Relaxed structures from a DFT study of these cases:
- an O vacancy with added 2 F near the interface of orthorhombic HfO2(100) on amorphous SiO2
- an O vacancy near the interface of orthorhombic HfO2(100) on amorphous SiO2

They can include metastable forms and reference structures, such as a clean host or a free molecule. Learned potentials proposed many of the starting structures, and made any amorphous part.

A periodic cell (F2Hf50O173Si37), relaxed in r2SCAN:
262
Lattice="11.2608 0 0 0.0512 11.2991 0 0 0 25.829" pbc="T T T"
O 9.633 7.997 0.017
O 11.157 10.24 0.03
O 6.704 1.082 0.115
O 2.864 6.026 0.201
O 4.923 7.644 0.221
O 9.268 1.905 0.279
O 7.224 8.847 0.265
O 4.859 4.152 0.411
O 0.317 6.77 0.352
O 2.444 10.927 0.391
Hf 2.405 1.851 0.941
Hf 9.066 4.12 0.937
Hf 1.077 4.956 0.941
Hf 3.541 9.304 1.093
Hf 11.247 8.595 1.19
Hf 6.803 10.699 1.239
Hf 5.879 2.795 1.336
Hf 4.619 5.876 1.298
Hf 10.421 0.624 1.428
Hf 8.193 7.395 1.408
O 8.754 10.706 1.738
O 4.227 1.599 1.774
O 10.857 3.684 1.83
O 6.554 6.195 1.874
O 1.845 8.429 1.897
O 0.949 1.099 2.449
O 7.671 3.325 2.402
O 2.016 3.407 2.418
O 5.321 10.058 2.389
O 8.86 5.593 2.567
O 4.147 7.889 2.645
O 9.895 7.909 2.559
O 6.471 1.019 2.702
O 3.232 5.576 2.683
O 10.993 10.202 2.671
O 5.294 3.99 3.023
O 0.725 6.099 2.954
O 7.482 8.63 2.999
O 3.019 10.674 3.021
O 9.765 1.621 3.111
Hf 4.602 0.518 3.593
Hf 0.265 2.847 3.601
Hf 7.032 5.102 3.634
Hf 2.412 7.301 3.612
Hf 9.241 9.665 3.709
Hf 7.919 1.813 4.002
Hf 3.418 4.06 4.011
Hf 10.266 6.282 4.008
Hf 5.631 8.562 3.954
Hf 1.262 10.843 3.973
O 3.47 1.959 4.444
O 10.29 4.216 4.507
O 5.794 6.496 4.472
O 1.239 8.751 4.5
O 8.06 11.056 4.518
O 0.5 1.294 5.021
O 7.267 3.559 5.04
O 9.523 8.083 5.049
O 5.037 10.317 5.005
O 2.727 5.81 5.121
O 1.661 3.543 5.198
O 8.428 5.811 5.196
O 3.918 8.052 5.237
O 6.138 1.295 5.274
O 10.667 10.345 5.251
O 4.649 4.25 5.711
O 0.153 6.509 5.729
O 6.912 8.788 5.683
O 2.438 11.044 5.717
O 9.112 2.015 5.754
Hf 2.285 1.8 6.259
Hf 9.069 4.074 6.272
Hf 4.547 6.33 6.26
Hf 0.065 8.606 6.258
Hf 6.82 10.854 6.253
Hf 10.318 0.633 6.605
Hf 5.836 2.87 6.626
Hf 1.349 5.118 6.643
Hf 8.086 7.404 6.583
Hf 3.617 9.638 6.597
O 4.115 1.72 7.146
O 6.393 6.214 7.1
O 1.9 8.501 7.121
O 10.892 3.946 7.153
O 8.633 10.776 7.162
O 0.829 1.136 7.604
O 9.863 7.933 7.637
O 5.382 10.189 7.617
O 7.611 3.418 7.691
O 3.143 5.636 7.68
O 8.748 5.66 7.813
O 4.244 7.935 7.838
O 10.999 10.179 7.817
O 6.506 1.129 7.901
O 1.991 3.369 7.88
O 0.756 6.229 8.344
O 7.497 8.523 8.335
O 9.74 1.72 8.414
O 5.246 3.937 8.385
O 3.044 10.771 8.356
Hf 4.731 0.62 8.883
Hf 0.191 2.865 8.922
Hf 6.915 5.196 8.879
Hf 2.476 7.414 8.873
Hf 9.202 9.702 8.864
Hf 10.162 6.397 9.176
Hf 1.206 10.815 9.176
Hf 7.888 1.912 9.3
Hf 3.416 4.073 9.281
Hf 5.669 8.636 9.261
O 5.646 6.55 9.666
O 1.185 8.745 9.654
O 10.277 4.319 9.815
O 3.561 1.966 9.904
O 8.22 11.195 9.97
O 0.652 1.264 10.161
O 2.701 5.825 10.226
O 9.541 8.142 10.225
O 5.106 10.408 10.196
O 7.251 3.692 10.368
O 8.366 5.94 10.373
O 10.645 10.375 10.377
O 6.123 1.436 10.544
O 1.632 3.535 10.53
O 3.847 8.164 10.526
O 4.609 4.281 11.008
O 11.252 6.533 11.008
O 6.908 8.865 10.954
O 9.06 2.162 11.058
O 2.29 10.842 11.08
Hf 2.301 1.616 11.417
Hf 4.412 6.372 11.428
Hf 0.096 8.639 11.428
Hf 8.983 4.229 11.455
Hf 6.619 10.891 11.592
Hf 9.746 0.359 11.728
Hf 1.187 5.182 11.819
Hf 8.182 7.517 11.836
Hf 5.867 3.031 12.06
O 6.341 6.286 12.139
O 1.786 8.25 12.294
Hf 3.319 9.488 12.287
O 10.822 3.826 12.418
O 8.325 10.825 12.568
F 0.577 1.259 12.694
O 2.947 5.764 12.78
O 3.499 0.941 12.903
O 8.769 5.739 12.949
O 9.855 8.146 12.874
O 10.903 10.318 12.944
O 6.095 1.233 13.053
O 1.827 3.168 13.136
O 5.178 10.309 13.058
O 7.435 3.755 13.18
O 4.586 7.666 13.164
Si 0.096 2.699 13.445
F 9.846 1.824 13.455
O 4.467 3.358 13.498
Si 6.066 7.137 13.564
O 7.266 8.17 13.555
Si 4.815 0.481 13.746
O 0.73 5.786 13.722
Si 10.292 9.246 14.014
Si 7.807 5.087 14.115
O 2.733 9.814 14.181
Si 3.063 3.406 14.282
Si 2.211 6.041 14.276
O 6.462 5.914 14.602
O 0.316 8.694 14.805
O 0.181 2.75 15.017
O 2.802 4.777 15.097
O 2.507 7.351 15.147
O 9.174 9.57 15.135
Si 1.893 8.855 15.155
O 4.813 0.664 15.367
O 2.852 2.253 15.406
O 8.718 4.931 15.439
O 0.434 0.269 16.03
Si 4.108 1.813 16.313
Si 11.165 1.771 16.266
O 9.534 7.302 16.406
O 9.564 1.665 16.519
O 5.019 3.164 16.483
Si 9.214 8.887 16.618
Si 9.413 5.716 16.69
O 1.831 9.431 16.689
O 10.789 4.932 17.049
O 7.469 3.078 17.214
Si 0.62 10.391 17.16
O 7.789 9.084 17.415
O 10.456 9.612 17.396
O 0.602 2.554 17.497
Si 6.018 3.585 17.684
O 3.687 1.378 17.825
Si 8.67 2.174 17.765
O 6.08 5.155 18.112
O 8.611 5.563 18.069
Si 11.033 3.771 18.172
O 8.027 0.918 18.544
O 0.989 11.172 18.529
O 9.648 3.08 18.701
Si 7.068 8.886 18.881
O 5.566 2.744 18.989
Si 7.323 5.792 18.978
O 5.45 9.037 19.154
Si 4.255 1.849 19.29
O 7.297 7.357 19.312
O 0.61 4.33 19.4
O 1.248 6.906 19.709
Si 8.411 0.109 19.887
O 7.78 9.947 19.876
O 9.993 0.004 19.967
Si 0.322 10.916 19.975
O 4.718 0.547 20.103
O 0.457 9.341 20.208
O 3.292 2.671 20.329
O 7.471 5.035 20.392
Si 1.144 5.442 20.397
O 3.048 8.764 20.365
Si 1.534 8.232 20.601
Si 4.659 8.786 20.571
O 2.622 5.102 20.918
O 0.966 0.486 21.128
O 5.078 4.364 21.147
O 7.952 0.961 21.161
O 5.127 7.426 21.322
Si 3.57 3.903 21.385
Si 4.687 0.184 21.684
Si 6.571 4.623 21.664
O 0.175 5.519 21.695
O 5.054 9.911 21.673
O 1.162 7.9 22.148
O 3.26 0.458 22.33
O 7.199 3.278 22.273
Si 7.236 1.679 22.383
Si 1.691 0.685 22.538
O 5.753 1.058 22.525
O 6.474 5.781 22.797
Si 0.468 6.607 22.858
Si 5.428 7.019 22.865
O 3.404 3.66 22.988
O 1.399 2.16 23.139
O 4.059 6.675 23.642
O 1.245 10.899 23.647
O 8.102 1.399 23.732
O 10.357 6.798 23.681
O 6.14 8.219 23.718
O 1.597 6.158 23.908
Si 2.534 2.861 24.105
Si 2.809 6.946 24.668
O 3.327 1.745 24.943
Si 7.906 1.922 25.226
O 2.627 8.477 25.153
Si 5.851 8.678 25.222
Si 1.147 11.079 25.233
Si 10.133 6.447 25.261
O 1.889 3.588 25.466
O 10.626 4.79 25.491
O 7.415 3.423 25.588
O 5.18 10.105 25.605
O 0.589 1.249 25.753
O 8.588 5.9 25.8

A periodic cell (F2Hf50O173Si37, charge +2), relaxed in r2SCAN:
262
Lattice="11.2608 0 0 0.0512 11.2991 0 0 0 25.829" pbc="T T T"
O 11.162 10.239 0.043
O 2.861 6.006 0.138
O 6.702 1.094 0.153
O 4.913 7.668 0.222
O 9.269 1.925 0.309
O 0.339 6.764 0.321
O 7.235 8.85 0.253
O 4.853 4.166 0.417
O 2.467 10.934 0.36
Hf 2.394 1.854 0.965
Hf 9.071 4.117 0.958
Hf 1.081 4.965 0.983
Hf 3.583 9.346 1.134
Hf 11.269 8.586 1.177
Hf 6.82 10.699 1.242
Hf 5.881 2.807 1.35
Hf 4.629 5.901 1.284
Hf 10.43 0.628 1.431
Hf 8.203 7.394 1.392
O 8.766 10.715 1.743
O 4.226 1.608 1.778
O 10.869 3.694 1.848
O 6.564 6.2 1.862
O 1.876 8.436 1.873
O 0.963 1.102 2.446
O 7.678 3.331 2.422
O 2.025 3.405 2.436
O 5.331 10.066 2.393
O 9.902 7.918 2.537
O 3.211 5.583 2.636
O 8.868 5.604 2.573
O 6.472 1.03 2.725
O 4.17 7.895 2.661
O 11.015 10.201 2.67
O 0.731 6.126 2.937
O 5.302 4.019 3.025
O 7.496 8.643 2.991
O 3.037 10.677 2.994
O 9.782 1.625 3.121
Hf 4.616 0.532 3.602
Hf 0.272 2.856 3.619
Hf 7.05 5.114 3.638
Hf 2.434 7.31 3.615
Hf 9.256 9.679 3.699
Hf 7.935 1.827 4.015
Hf 3.44 4.08 4.005
Hf 10.278 6.303 4.008
Hf 5.659 8.574 3.967
Hf 1.277 10.856 3.972
O 3.507 1.983 4.45
O 10.317 4.243 4.514
O 5.822 6.517 4.473
O 1.271 8.768 4.492
O 8.085 11.07 4.529
O 0.531 1.303 5.011
O 7.289 3.58 5.049
O 9.549 8.101 5.042
O 5.069 10.339 5.018
O 2.762 5.825 5.099
O 1.689 3.557 5.212
O 8.453 5.833 5.202
O 10.695 10.363 5.249
O 6.172 1.316 5.311
O 3.943 8.073 5.251
O 4.675 4.268 5.715
O 0.195 6.538 5.716
O 6.936 8.813 5.696
O 2.489 11.067 5.7
O 9.147 2.046 5.756
Hf 2.327 1.819 6.26
Hf 9.091 4.1 6.276
Hf 4.588 6.345 6.262
Hf 0.09 8.626 6.25
Hf 6.853 10.88 6.272
Hf 10.347 0.658 6.592
Hf 5.866 2.898 6.648
Hf 1.382 5.141 6.638
Hf 8.112 7.426 6.584
Hf 3.671 9.672 6.602
O 6.43 6.231 7.103
O 1.93 8.561 7.129
O 4.139 1.765 7.193
O 10.918 3.991 7.158
O 8.662 10.825 7.173
O 0.857 1.159 7.562
O 9.89 7.963 7.631
O 7.643 3.452 7.702
O 3.173 5.671 7.663
O 5.429 10.234 7.666
O 8.783 5.69 7.827
O 4.296 7.974 7.84
O 11.025 10.2 7.811
O 2.015 3.407 7.91
O 6.53 1.181 7.96
O 0.794 6.277 8.331
O 7.535 8.566 8.342
O 9.772 1.771 8.427
O 5.282 3.98 8.405
O 3.102 10.814 8.355
Hf 2.526 7.435 8.841
Hf 4.752 0.672 8.947
Hf 0.21 2.915 8.915
Hf 6.966 5.226 8.89
Hf 9.226 9.744 8.861
Hf 1.255 10.852 9.123
Hf 10.203 6.444 9.168
Hf 7.933 1.952 9.33
Hf 3.464 4.056 9.306
Hf 5.712 8.713 9.274
O 5.731 6.629 9.662
O 1.254 8.779 9.665
O 10.357 4.379 9.858
O 3.574 1.997 9.984
O 8.284 11.246 9.988
O 0.704 1.294 10.058
O 2.763 5.849 10.204
O 9.598 8.191 10.227
O 5.1 10.461 10.303
O 7.322 3.729 10.379
O 8.428 5.983 10.386
O 10.705 10.405 10.354
O 3.895 8.211 10.496
O 6.196 1.474 10.6
O 1.665 3.565 10.606
O 4.696 4.339 11.008
O 0.067 6.621 10.978
O 6.986 8.952 10.965
O 2.284 10.892 11.055
O 9.147 2.231 11.158
Hf 4.51 6.423 11.393
Hf 0.133 8.711 11.425
Hf 2.201 1.642 11.493
Hf 9.049 4.29 11.496
Hf 9.92 0.432 11.685
Hf 1.279 5.287 11.739
Hf 6.732 10.961 11.669
Hf 8.241 7.56 11.826
Hf 5.923 3.071 12.07
O 6.413 6.354 12.14
O 1.925 8.307 12.196
Hf 3.462 9.615 12.16
F 0.362 1.421 12.457
O 10.853 4.034 12.545
O 8.446 11.037 12.617
O 3.073 5.786 12.734
O 3.488 0.95 12.911
O 9.896 8.196 12.867
O 10.979 10.326 12.941
O 8.801 5.814 12.984
O 6.105 1.293 13.104
O 4.648 7.738 13.121
O 5.227 10.37 13.104
O 7.479 3.814 13.19
O 1.841 3.276 13.309
O 4.507 3.378 13.509
O 7.304 8.274 13.533
O 0.912 6.125 13.593
Si 6.119 7.216 13.558
Si 4.815 0.542 13.774
Si 0.246 3.378 13.863
Si 10.338 9.275 14.032
O 2.683 9.859 14.033
Si 7.841 5.142 14.14
Si 2.403 6.191 14.223
Si 3.167 3.515 14.364
O 10.734 2.159 14.543
O 6.512 6.008 14.609
O 0.368 8.679 14.787
F 0.347 4.372 15.067
O 2.958 4.941 15.087
O 2.671 7.483 15.121
Si 1.935 8.927 15.123
O 9.223 9.595 15.153
O 4.738 0.707 15.39
O 2.821 2.372 15.458
O 8.734 4.916 15.463
O 0.275 0.167 15.969
Si 10.821 1.601 16.071
Si 4.051 1.844 16.366
O 9.442 7.312 16.39
O 4.968 3.188 16.53
O 9.298 1.439 16.567
Si 9.209 8.899 16.643
O 1.893 9.534 16.634
Si 9.344 5.745 16.744
O 0.362 2.597 17.071
O 10.726 5.072 17.223
Si 0.609 10.387 17.15
O 7.4 3.095 17.29
O 10.503 9.524 17.418
O 7.801 9.133 17.457
Si 8.55 2.121 17.828
Si 5.948 3.604 17.752
O 3.618 1.381 17.859
Si 10.989 3.718 18.071
O 8.469 5.549 18.058
O 5.964 5.169 18.19
O 0.972 11.22 18.49
O 7.886 0.942 18.695
O 9.64 3.006 18.65
Si 7.051 8.895 18.91
O 5.496 2.737 19.036
Si 7.235 5.801 19.022
O 5.427 9.034 19.146
Si 4.201 1.824 19.329
O 0.684 4.124 19.299
O 7.275 7.367 19.338
O 1.132 6.79 19.605
Si 0.316 10.878 19.93
O 10.032 11.242 19.894
Si 8.397 0.074 19.954
O 7.74 9.926 19.95
O 4.677 0.512 20.117
O 0.49 9.295 20.078
Si 1.103 5.315 20.289
O 3.023 8.575 20.282
O 3.24 2.628 20.378
O 7.423 5.026 20.422
Si 1.481 8.114 20.486
Si 4.617 8.716 20.537
O 2.599 5.089 20.838
O 0.951 0.408 21.123
O 5.037 4.341 21.192
O 8.064 0.896 21.281
O 5.168 7.388 21.297
Si 3.521 3.9 21.378
O 0.154 5.385 21.617
Si 4.654 0.133 21.692
Si 6.537 4.583 21.693
O 4.908 9.843 21.672
O 1.071 7.81 22.031
O 7.151 3.221 22.279
O 3.253 0.489 22.369
Si 7.237 1.625 22.418
Si 1.669 0.646 22.529
O 5.776 0.945 22.523
O 6.456 5.741 22.835
Si 0.43 6.506 22.76
Si 5.444 7.007 22.846
O 3.3 3.702 22.985
O 1.353 2.109 23.162
O 4.05 6.701 23.605
O 10.342 6.704 23.629
O 1.243 10.858 23.649
O 6.145 8.209 23.712
O 8.091 1.392 23.783
O 1.58 6.127 23.829
Si 2.473 2.865 24.09
Si 2.778 6.913 24.593
O 3.341 1.803 24.951
Si 10.146 6.421 25.22
O 2.583 8.43 25.159
Si 5.855 8.683 25.209
Si 1.145 11.071 25.226
Si 7.903 1.933 25.258
O 1.851 3.58 25.477
O 10.642 4.777 25.513
O 7.406 3.433 25.623
O 5.185 10.11 25.609
O 0.597 1.243 25.753
O 8.607 5.888 25.798
O 9.659 7.976 25.813

A periodic cell (F2Hf50O173Si37, charge +1, net moment 1 μB), relaxed in r2SCAN:
262
Lattice="11.2608 0 0 0.0512 11.2991 0 0 0 25.829" pbc="T T T"
O 11.154 10.242 0.018
O 6.697 1.095 0.114
O 2.86 6.027 0.177
O 4.921 7.657 0.223
O 9.265 1.917 0.293
O 0.319 6.769 0.33
O 7.225 8.854 0.271
O 4.853 4.155 0.403
O 2.44 10.927 0.382
Hf 2.406 1.849 0.927
Hf 9.067 4.125 0.929
Hf 1.079 4.954 0.909
Hf 3.539 9.303 1.072
Hf 11.245 8.594 1.17
Hf 6.798 10.709 1.227
Hf 5.879 2.803 1.325
Hf 4.615 5.881 1.278
Hf 10.426 0.623 1.413
Hf 8.194 7.397 1.397
O 8.749 10.708 1.736
O 4.225 1.609 1.773
O 10.859 3.702 1.824
O 6.55 6.199 1.865
O 1.843 8.437 1.887
O 0.947 1.107 2.433
O 7.669 3.338 2.397
O 2.019 3.415 2.411
O 5.329 10.071 2.395
O 9.892 7.918 2.547
O 8.857 5.603 2.572
O 6.473 1.032 2.692
O 3.231 5.589 2.667
O 4.145 7.908 2.653
O 10.996 10.205 2.66
O 5.292 4.001 3.022
O 0.723 6.12 2.953
O 7.481 8.621 3.011
O 3.023 10.689 3.016
O 9.767 1.63 3.101
Hf 4.606 0.53 3.58
Hf 0.265 2.858 3.583
Hf 7.028 5.116 3.622
Hf 2.404 7.312 3.596
Hf 9.231 9.677 3.688
Hf 7.921 1.826 3.98
Hf 3.419 4.074 3.994
Hf 10.265 6.297 3.999
Hf 5.627 8.573 3.955
Hf 1.265 10.85 3.953
O 3.474 1.971 4.445
O 10.296 4.233 4.506
O 5.796 6.508 4.478
O 1.246 8.763 4.505
O 8.052 11.069 4.509
O 0.505 1.301 4.996
O 7.269 3.573 5.033
O 9.521 8.098 5.047
O 5.033 10.334 5.019
O 2.728 5.823 5.104
O 1.659 3.558 5.196
O 8.425 5.827 5.208
O 10.667 10.356 5.231
O 6.129 1.315 5.258
O 3.924 8.065 5.264
O 9.114 2.038 5.74
O 4.645 4.262 5.715
O 0.153 6.53 5.736
O 6.903 8.805 5.701
O 2.442 11.054 5.714
Hf 2.297 1.81 6.233
Hf 0.055 8.627 6.24
Hf 6.81 10.877 6.246
Hf 9.07 4.093 6.255
Hf 4.55 6.332 6.253
Hf 10.313 0.641 6.555
Hf 5.856 2.881 6.607
Hf 1.355 5.136 6.624
Hf 8.079 7.426 6.58
Hf 3.623 9.659 6.604
O 6.391 6.228 7.125
O 1.887 8.529 7.139
O 8.634 10.79 7.12
O 4.105 1.767 7.18
O 10.883 3.983 7.163
O 0.813 1.164 7.558
O 9.855 7.966 7.641
O 7.625 3.439 7.686
O 3.137 5.653 7.656
O 5.391 10.206 7.659
O 8.765 5.678 7.841
O 10.986 10.204 7.807
O 6.48 1.178 7.864
O 1.993 3.388 7.872
O 4.226 7.959 7.884
O 3.036 10.807 8.349
O 9.739 1.737 8.397
O 5.29 3.956 8.404
O 0.758 6.265 8.358
O 7.486 8.503 8.364
Hf 4.718 0.633 8.897
Hf 0.196 2.872 8.875
Hf 6.942 5.217 8.884
Hf 2.449 7.443 8.851
Hf 9.168 9.777 8.87
Hf 1.175 10.881 9.127
Hf 3.474 4.009 9.243
Hf 10.149 6.494 9.167
Hf 7.898 1.879 9.266
Hf 5.67 8.635 9.277
O 5.645 6.553 9.715
O 1.214 8.816 9.705
O 7.943 11.128 9.759
O 3.556 1.96 9.934
O 10.499 4.428 9.94
O 0.699 1.32 10.09
O 2.756 5.796 10.163
O 9.518 8.221 10.24
O 4.984 10.4 10.297
O 7.327 3.697 10.358
O 8.438 5.941 10.396
O 10.586 10.525 10.396
O 6.13 1.456 10.523
O 1.681 3.516 10.49
O 3.822 8.139 10.619
O 9.134 2.149 11.046
O 0.072 6.726 10.977
O 6.82 8.804 11.002
O 2.238 10.912 11.033
O 4.608 4.256 11.068
Hf 1.166 5.201 11.429
Hf 11.262 8.841 11.39
Hf 2.214 1.637 11.486
Hf 9.062 4.22 11.476
Hf 4.432 6.319 11.476
Hf 6.701 10.865 11.55
Hf 8.153 7.511 11.866
Hf 6 2.987 11.993
Hf 9.894 0.556 12.106
O 6.387 6.168 12.148
Hf 3.438 9.677 12.052
O 1.811 8.473 12.347
O 8.442 10.633 12.344
O 10.957 4.05 12.52
F 0.534 1.368 12.632
O 2.574 5.947 12.695
O 9.861 8.129 12.849
O 3.539 0.844 12.855
O 6.182 1.148 13.005
O 8.836 5.716 12.961
O 10.983 10.262 13.027
O 7.606 3.665 13.146
O 5.2 10.24 13.083
O 2.036 3.337 13.254
O 4.587 7.317 13.336
O 4.696 3.219 13.498
Si 6.115 6.918 13.636
O 7.249 8.031 13.613
Si 4.879 0.449 13.716
F 9.376 1.416 13.733
Si 0.528 3.809 13.891
Si 10.274 9.18 14.031
O 2.586 9.725 13.974
Si 7.951 4.971 14.135
Si 3.365 3.45 14.309
Si 2.347 6.006 14.342
O 0.844 5.313 14.436
O 6.578 5.709 14.645
O 0.265 8.539 14.814
O 11.231 2.757 14.887
O 3.364 4.926 14.96
Si 1.829 8.821 15.099
O 9.15 9.526 15.126
O 2.478 7.345 15.174
O 4.805 0.654 15.334
O 2.94 2.373 15.438
O 8.902 4.873 15.437
O 0.426 0.299 15.925
Si 11.107 1.783 16.161
Si 4.165 1.8 16.334
O 9.539 7.291 16.445
O 9.55 1.616 16.544
O 5.115 3.119 16.498
Si 9.223 8.881 16.63
O 1.851 9.521 16.566
Si 9.471 5.704 16.735
O 10.863 4.976 17.137
Si 0.625 10.456 17.086
O 0.624 2.574 17.348
O 7.535 3.092 17.277
O 10.49 9.634 17.336
O 7.815 9.097 17.437
Si 6.071 3.567 17.728
O 3.721 1.358 17.83
Si 8.714 2.152 17.811
O 8.618 5.514 18.071
Si 11.11 3.734 18.17
O 6.093 5.136 18.156
O 0.993 11.232 18.456
O 8.055 0.909 18.593
O 9.738 3.037 18.717
Si 7.1 8.872 18.904
O 5.601 2.705 19.01
Si 7.351 5.775 19.003
O 5.482 9.004 19.163
Si 4.283 1.821 19.307
O 7.355 7.343 19.314
O 0.732 4.221 19.401
O 1.27 6.836 19.67
Si 8.458 0.078 19.917
O 7.803 9.928 19.908
Si 0.376 10.893 19.915
O 0.546 9.309 20.047
O 10.091 11.244 19.963
O 4.726 0.505 20.106
O 3.325 2.651 20.338
O 7.51 5.028 20.421
Si 1.19 5.383 20.388
O 3.086 8.675 20.358
Si 1.553 8.178 20.54
Si 4.69 8.737 20.576
O 2.671 5.095 20.934
O 1.038 0.421 21.088
O 8.037 0.93 21.201
O 5.12 4.333 21.157
O 5.189 7.386 21.324
Si 3.61 3.885 21.392
Si 4.713 0.145 21.689
Si 6.607 4.599 21.688
O 0.2 5.475 21.671
O 5.06 9.869 21.68
O 1.101 7.898 22.076
O 7.236 3.247 22.282
O 3.297 0.437 22.353
Si 7.276 1.649 22.393
Si 1.721 0.656 22.517
O 5.796 1.017 22.509
O 6.496 5.745 22.832
Si 0.456 6.596 22.816
Si 5.46 6.993 22.875
O 3.432 3.645 22.994
O 1.422 2.137 23.105
O 4.076 6.676 23.639
O 1.25 10.887 23.633
O 10.35 6.775 23.653
O 6.167 8.2 23.726
O 8.124 1.376 23.754
O 1.6 6.186 23.868
Si 2.541 2.843 24.087
Si 2.812 6.951 24.644
O 3.329 1.736 24.942
O 2.633 8.482 25.142
Si 7.909 1.927 25.23
Si 10.131 6.444 25.237
Si 5.858 8.68 25.218
Si 1.146 11.078 25.215
O 1.885 3.581 25.443
O 10.625 4.787 25.475
O 7.416 3.429 25.583
O 5.186 10.109 25.597
O 0.587 1.248 25.736
O 8.589 5.901 25.796
O 9.633 7.995 25.826
